Calculated properties

1. ferroelectric LiTaO3 (space group R3c, rhombohedral), Ni_Ta center: G0W0 from r2SCAN + r2SCAN relaxation energies (remark: less sure for a partly filled d or f shell; the host's gap is unsure; not converged with the cell's size; not checked against measurements) (+1/+2) level relative to the valence band maximum 1.09 eV, (-1/+1) level relative to the valence band maximum 1.27 eV
2. Mg5 cluster adsorbed on the clean (-111) surface of monoclinic HfO2, lowest total energy among the structures sampled, no cluster-surface reaction: rev-vdW-DF2 (remark: the same calculation in r2SCAN+rVV10 missed its lab check; rests on an intact structure that is metastable against reacting with the surface; a cluster changed between flat and heaped in this method) binding energy per atom relative to isolated adatoms (positive = bound) 0.22 eV, detachment energy of one atom to an isolated adatom 0.44 eV